## Bi2 H4 Hf5 [I4/mmm]
r²SCAN results
formation energy per atom: -0.36 eV atom⁻¹